Calculated properties

r2SCAN run on orthorhombic AuIrLa3 (Cmcm) finished: colour parameter L* = 78, a* value = 3, CIELAB b* (+ yellow, − blue) = 23, colour coordinate C* (CIELAB) = 23
r²SCAN+rVV10 run on Tl2Ag2Se3S (C2) finished: colour parameter L* = 62, a* value = -4, CIELAB b* (+ yellow, − blue) = 6, colour coordinate C* (CIELAB) = 7
r2SCAN run on La2Pt6Sn (C2/m) finished: colour parameter L* = 78, a* value = 2, CIELAB b* (+ yellow, − blue) = 4, colour coordinate C* (CIELAB) = 5
r2SCAN run on tetragonal GaCo2Sc (P4/mmm) finished: colour parameter L* = 79, a* value = -2, CIELAB b* (+ yellow, − blue) = 6, colour coordinate C* (CIELAB) = 6
r2SCAN run on hexagonal Ga3IrY2 (P63/mmc) finished: colour parameter L* = 76, a* value = -1, CIELAB b* (+ yellow, − blue) = 2, colour coordinate C* (CIELAB) = 2
r2SCAN run on Sr2YIn3 (Cmmm) finished: colour parameter L* = 83, a* value = -2, CIELAB b* (+ yellow, − blue) = 1, colour coordinate C* (CIELAB) = 2
r2SCAN run on tetragonal RhNi4La2Ge3 (P-4m2) finished: colour parameter L* = 76, a* value = 4, CIELAB b* (+ yellow, − blue) = 5, colour coordinate C* (CIELAB) = 7
r2SCAN run on tetragonal InZnAg (P4/nmm) finished: colour parameter L* = 93, a* value = -1, CIELAB b* (+ yellow, − blue) = 1, colour coordinate C* (CIELAB) = 2
r2SCAN run on trigonal In2Zn2YLa (P-3m1) finished: colour parameter L* = 75, a* value = 1, CIELAB b* (+ yellow, − blue) = 7, colour coordinate C* (CIELAB) = 7
r2SCAN run on orthorhombic NiHf2N (Cmcm) finished: colour parameter L* = 77, a* value = 4, CIELAB b* (+ yellow, − blue) = -1, colour coordinate C* (CIELAB) = 4
r2SCAN run on trigonal CrZrAs2 (P-3m1) finished: colour parameter L* = 69, a* value = 3, CIELAB b* (+ yellow, − blue) = -3, colour coordinate C* (CIELAB) = 4
r2SCAN run on orthorhombic Au4ZrMg (Cmmm) finished: colour parameter L* = 76, a* value = -4, CIELAB b* (+ yellow, − blue) = -2, colour coordinate C* (CIELAB) = 5
r²SCAN+rVV10 run on monoclinic Bi2Ir (P21/c) finished: colour parameter L* = 78, a* value = 0.00, CIELAB b* (+ yellow, − blue) = -2, colour coordinate C* (CIELAB) = 2
r2SCAN run on orthorhombic Ga2Sr3Ge2 (Immm) finished: colour parameter L* = 72, a* value = -1, CIELAB b* (+ yellow, − blue) = -5, colour coordinate C* (CIELAB) = 5
r2SCAN run on trigonal Zn2Ag4Mg2Ba3 (P-3m1) finished: colour parameter L* = 86, a* value = 0.00, CIELAB b* (+ yellow, − blue) = 0.00, colour coordinate C* (CIELAB) = 1
r2SCAN run on BaAu2Si2 (I4/mmm) finished: colour parameter L* = 74, a* value = -3, CIELAB b* (+ yellow, − blue) = -1, colour coordinate C* (CIELAB) = 3
r2SCAN run on orthorhombic ZrHfGe2 (Pmc21) finished: colour parameter L* = 75, a* value = 2, CIELAB b* (+ yellow, − blue) = 4, colour coordinate C* (CIELAB) = 4
r2SCAN run on Ti2PdPtZn4 (P-4m2) finished: colour parameter L* = 75, a* value = 3, CIELAB b* (+ yellow, − blue) = 7, colour coordinate C* (CIELAB) = 8
r2SCAN run on tetragonal Ni4ScP2 (P42/mnm) finished: colour parameter L* = 73, a* value = 6, CIELAB b* (+ yellow, − blue) = 4, colour coordinate C* (CIELAB) = 7
r2SCAN run on FePd5Au2 (I4/mmm) finished: colour parameter L* = 83, a* value = 1, CIELAB b* (+ yellow, − blue) = 4, colour coordinate C* (CIELAB) = 4
r2SCAN run on orthorhombic GaPtV4 (Cmc21) finished: colour parameter L* = 81, a* value = 2, CIELAB b* (+ yellow, − blue) = 1, colour coordinate C* (CIELAB) = 2
r2SCAN run on tetragonal CoLa2Ca2 (P4/mmm) finished: colour parameter L* = 79, a* value = 1, CIELAB b* (+ yellow, − blue) = 2, colour coordinate C* (CIELAB) = 2
r2SCAN run on HfPt2Ag (I4/mmm) finished: colour parameter L* = 77, a* value = 0.00, CIELAB b* (+ yellow, − blue) = -2, colour coordinate C* (CIELAB) = 2
r2SCAN run on tetragonal GaZn2Ir2 (P4/mbm) finished: colour parameter L* = 76, a* value = 3, CIELAB b* (+ yellow, − blue) = 1, colour coordinate C* (CIELAB) = 3
r2SCAN run on orthorhombic GaHf2Ge3 (Amm2) finished: colour parameter L* = 79, a* value = -1, CIELAB b* (+ yellow, − blue) = 1, colour coordinate C* (CIELAB) = 1
r²SCAN+rVV10 run on Pt2Te (Cmcm) finished: colour parameter L* = 79, a* value = 1, CIELAB b* (+ yellow, − blue) = 2, colour coordinate C* (CIELAB) = 3
r2SCAN run on monoclinic Bi2Rh3La (P21/m) finished: colour parameter L* = 73, a* value = 4, CIELAB b* (+ yellow, − blue) = 4, colour coordinate C* (CIELAB) = 5
r2SCAN run on tetragonal RhNiV2 (P4/mmm) finished: colour parameter L* = 85, a* value = 0.00, CIELAB b* (+ yellow, − blue) = 3, colour coordinate C* (CIELAB) = 3
r2SCAN run on tetragonal Ir8Nb (I4/mmm) finished: colour parameter L* = 85, a* value = 2, CIELAB b* (+ yellow, − blue) = -3, colour coordinate C* (CIELAB) = 3
r2SCAN run on monoclinic Zn11PtY (C2/m) finished: colour parameter L* = 81, a* value = 4, CIELAB b* (+ yellow, − blue) = 3, colour coordinate C* (CIELAB) = 5
r2SCAN run on cubic GaPdBa (P213) finished: colour parameter L* = 79, a* value = -5, CIELAB b* (+ yellow, − blue) = 9, colour coordinate C* (CIELAB) = 10
r2SCAN run on Pd2Pt5B2 (P-1) finished: colour parameter L* = 82, a* value = 1, CIELAB b* (+ yellow, − blue) = 8, colour coordinate C* (CIELAB) = 8